First-principles data

MS2 gives Fe6GaSi (space group P-6m2) (remark: doubtful: it includes the strain energy of another functional's geometry) a formation energy of -0.16 eV/atom.

r2SCAN+rVV10 gives ordered ZrSSe₀.₇₅Te₀.₂₅ (space group P3m1) (remark: doubtful: it includes the strain energy of another functional's geometry) a formation energy of -1.64 eV/atom.

RPA@r2SCAN predicts that L12 Ni₃Ge has a formation energy of -0.26 eV/atom. In the lab, Ni3Ge (Pm-3m) shows a formation enthalpy of -117 kJ/mol, or -0.303 eV/atom.

r2SCAN predicts that MnSi (space group Pm3̄m) has a formation energy of -0.11 eV/atom. Experiment gives MnSi (P213) a formation enthalpy of -60.2 kJ/mol, or -0.312 eV/atom.

r2SCAN predicts that MgCdSi2As4 (space group Aem2) has a formation energy of -0.27 eV/atom.

r2SCAN predicts that Fe2Pd6Au (space group Fmmm) (spins ferromagnetic) (remark: doubtful: it includes the strain energy of another functional's geometry) has a formation energy of -0.12 eV/atom.

r2SCAN gives NiAuIn₄ (space group P4/mmm) a formation energy of -0.25 eV/atom.

PBEsol predicts that Cd₂Zn₄SeTe₅ (space group P3m1) has a formation energy of -0.40 eV/atom.

PET-MAD-S 1.6 (machine-learned potential) gives CsRb₂CdF₅ (space group Immm) a formation energy of -2.82 eV/atom.

r2SCAN gives LaAu2BiS4 (space group P2/m) a formation energy of -0.72 eV/atom.

r2SCAN gives ordered TiIn₀.₈Ga₀.₂ (space group P4/mmm) a formation energy of -0.31 eV/atom.

r2SCAN predicts that MoReS2Te2 (space group Cm) (remark: doubtful: it includes the strain energy of another functional's geometry) has a formation energy of -0.41 eV/atom.

r2SCAN gives WAl (space group I4₁/amd) a formation energy of 0.34 eV/atom.

r2SCAN gives NaBe₄As₃ (space group P4/mmm) a formation energy of -0.30 eV/atom.

MACE-MPA-0 (machine-learned potential) predicts that HfGe₂SiO₈ (space group Cmmm) has a formation energy of -2.43 eV/atom.

MACE-MPA-0 (machine-learned potential) predicts that Cu₂CdSiS₂Se₂ (space group Fmm2) has a formation energy of -0.45 eV/atom.

SevenNet-0 (machine-learned potential) gives Mg2Gd (space group Fd-3m) a formation energy of -0.10 eV/atom.

HSE06 gives Cs4HClBr2 (space group P2/m) (remark: doubtful: it includes the strain energy of another functional's geometry) a formation energy of -1.53 eV/atom.

HSE06 predicts that Mg₃PbZn₂S₆ (space group P1) (remark: doubtful: it includes the strain energy of another functional's geometry) has a formation energy of -1.10 eV/atom.

r2SCAN predicts that ScAsTe (space group P4/nmm) has a formation energy of -1.10 eV/atom.

LDA gives MoRu (space group R3̄m) a formation energy of 0.13 eV/atom.

r2SCAN gives Cs₂InBiI₆ (space group R3) (remark: doubtful) a formation energy of -1.21 eV/atom.

SevenNet-0 (machine-learned potential) gives PbSnZnS₃ (space group I4mm) a formation energy of -0.48 eV/atom.

r2SCAN gives Ti₆In₂O (space group Fm3̄m) a formation energy of -0.83 eV/atom.